DFT results

bare bixbyite In2O3(111), recoil ejection of O from the surface, O recoil of 7.885 eV, one trajectory, polar 50° from the outward normal, azimuth random among open directions, O outermost with 3 bonds to surface In atoms, 1.78 nm² cell, 0 K; r²SCAN molecular dynamics; maximum force opposing ejection of the O atom 2.55 eV/Å; O rise at F<sub>max</sub> 0.82 angstrom; polar ejection angle θ as the O clears the surface 66 degrees; surface-parallel component of the O kinetic energy at escape 1.28 eV; kinetic energy in the slab upon escape of the oxygen atom 0.93 eV; displacement of the most displaced slab atom as the oxygen atom clears the surface 0.48 angstrom